Simulation summary

Compound & Symmetry & System & Method & Result \\
\hline
AlC3Cr2Ta2 & P63/mmc & (0001) plane strained biaxially by +1%, remaining dimensions unchanged & DFT (PBEsol) & average nearest-neighbor distance 2.161 Å; min. C–1NN distance 1.978 Å; longest center-to-vertex distance in the C coordination polyhedron 2.222 Å \\
Ca2N5W2 & C2/m & sheared by +4.5% between the [010] and [001] axes & DFT (r2SCAN) & average nearest-neighbor distance 1.971 Å; min. W–1NN distance 1.778 Å; longest center-to-vertex distance in the W coordination polyhedron 2.133 Å \\
Hf3NbO8 & Cmmm & under uniaxial strain of +4.5% in the [010] direction, other dimensions fixed & DFT (r2SCAN) & average nearest-neighbor distance 2.209 Å; min. Nb–1NN distance 2.204 Å; longest center-to-vertex distance in the Nb coordination polyhedron 2.209 Å \\
As5Ga2In3 & P4/mmm & at the lattice parameters of In3Ga2Sb5 & DFT (PBEsol) & average nearest-neighbor distance 2.810 Å; mean first-shell distance at the As site 3.345 Å \\
Ti2TaMoC3 & P-1 & +1% biaxial strain in the (010) plane, other dimensions held & DFT (r2SCAN) & average nearest-neighbor distance 2.114 Å; min. C–1NN distance 2.099 Å; longest center-to-vertex distance in the C coordination polyhedron 2.252 Å \\
MAX-phase InNZr2 & - & sheared by +6.75% between the [0001] and [1-100] axes & DFT (r2SCAN) & average nearest-neighbor distance 2.441 Å; min. N–1NN distance 2.238 Å; longest center-to-vertex distance in the N coordination polyhedron 2.308 Å \\
FeTi2 & I4/mmm & (110) plane strained biaxially by +1.5%, remaining dimensions unchanged & DFT (r2SCAN) & average nearest-neighbor distance 2.564 Å; min. Fe–1NN distance 2.564 Å; longest center-to-vertex distance in the Fe coordination polyhedron 2.590 Å \\
Co4La2MgZn & Amm2 & at the lattice parameters of Sc2Co4MgZn & DFT (PBEsol) & average nearest-neighbor distance 2.468 Å; mean bond length between the La site and its 14 nearest neighbours 2.776 Å \\